{"formula": "Zr4O2SbS", "sg": "P-6m2", "xc": "PBEsol", "remark": "without LO-TO splitting", "ω_max(Γ) [1/cm]": 414}
{"formula": "TiO3", "sg": "Cmcm", "xc": "rev-vdW-DF2", "remark": "without LO-TO splitting", "ω_max(Γ) [1/cm]": 950}
{"formula": "IrPd", "sg": "I41/amd", "xc": "SevenNet-0 (machine-learned potential)", "remark": "without LO-TO splitting", "ω_max(Γ) [1/cm]": 173}
{"formula": "Ga3Cd3Si2SbO14", "sg": "P321", "xc": "SevenNet-0 (machine-learned potential)", "remark": "without LO-TO splitting", "ω_max(Γ) [1/cm]": 936}
{"formula": "V2Hf3C2N3", "sg": "R3m", "xc": "MACE-MPA-0 (machine-learned potential)", "remark": "without LO-TO splitting", "ω_max(Γ) [1/cm]": 576}
{"formula": "LuIrAl", "sg": "P-62m", "xc": "PET-OMat-S (machine-learned potential)", "remark": "without LO-TO splitting", "ω_max(Γ) [1/cm]": 338}
{"formula": "Al3Ga4As7", "sg": "R3", "xc": "GFN1-xTB (tight binding)", "remark": "without LO-TO splitting", "ω_max(Γ) [1/cm]": 334}
{"formula": "Sn3HgS4", "sg": "P-43m", "xc": "PET-OMAD-S (machine-learned potential)", "remark": "without LO-TO splitting", "ω_max(Γ) [1/cm]": 242}
{"formula": "C20H14N2S6", "sg": "P21/c", "case": "external pressure of 1.5 GPa", "xc": "r2SCAN+D3(BJ)", "remark": "without LO-TO splitting", "ω_max(Γ) [1/cm]": 3203}
{"formula": "Zr2Ca2N5", "sg": "P4/mmm", "xc": "SG4", "remark": "without LO-TO splitting", "ω_max(Γ) [1/cm]": 760}
{"formula": "CrRbSe2O8", "sg": "P-3", "xc": "PET-OMat-S (machine-learned potential)", "remark": "without LO-TO splitting", "ω_max(Γ) [1/cm]": 903}
{"formula": "Cu6MnTiSc4", "sg": "P-3m1", "xc": "PET-OMat-S (machine-learned potential)", "remark": "without LO-TO splitting", "ω_max(Γ) [1/cm]": 275}